At the r2SCAN level, GaPd$_3$Ca$_2$ (space group R$\bar{3}$m) shows an enthalpy of formation of -0.81 eV/atom.
At the r2SCAN level, Sr5Al2Bi (space group I4/mcm, #140) shows an enthalpy of formation of -0.47 eV/atom.